Computed values

We ran WC on MgCdZn2O4 [Pm] (remark: doubtful: it includes the strain energy of another functional's geometry) and found that its ΔH_f is -1.6 eV per atom.
We ran LDA on Zr6C [P-31m] and found that its electronic DOS in a window of about ±0.2 eV centered on the Fermi energy is 1.004 states/eV per atom, its polycrystalline shear modulus in the Voigt-Reuss-Hill approximation is 44.01 GPa, its Young's modulus (Voigt–Reuss–Hill average) is 117.0 GPa, its stiffness matrix element C11 is 180.9 GPa, its stiffness matrix element C12 is 82.04 GPa and its stiffness matrix element C13 is 80.23 GPa.